DFT results

| Crystal | Space group | System | Method | Result |
|---|---|---|---|---|
| HgCd₅Se₃Te₃ | Pm | - | WC | E_f -0.33 eV atom⁻¹ |
| Sc₂GeTe₄ | Fd-3m | - | SevenNet-0 (machine-learned potential) | wavenumber of the lowest-lying optical phonon at the Brillouin zone centre (negative if imaginary) 29.39 1/cm |
| CTe₂ | Pbcn | - | GW (G0W0@HSE06) | theoretical band-gap energy 2.48 eV |
| In₇Pb₅ | Pmm2 | biaxially strained by +2.25% in the (001) plane, cell otherwise fixed | DFT-r2SCAN | nearest-neighbor distance averaged over all atoms 3.398 angstrom; minimum first-shell coordination distance d_min of In 3.368 angstrom; longest In bond length in the first coordination shell 3.792 angstrom |